## W2MoS6, neutral antisite molybdenum on the sulfur sublattice (next to 2 Mo and 1 W) in a sheet, 27 atoms per supercell
PBEsol0 results
remark: doubtful
ionization potential (IP): 6.38 eV